Ar at a vacancy trap on the Ti sublattice of titanium(III) nitride in Fm3̄m, cubic (Ar coordinated by 6 N and 12 Ti) was studied in r²SCAN, where its nearest Ar–N separation equals 2.39 Å, its nearest Ar–Ti separation equals 2.99 Å and its distance from Ar to the nearest ideal Ti lattice site (vacant) equals 0.00 Å.